DFT results

antifluorite Mg2Ge, Re_{Mg}, 1-in-16 replacement | r2SCAN | unit cell dimension a: 6.320 angstrom | mean dopant-site bond length (CN = 4): 2.623 angstrom | change in average atomic volume: -2.131 %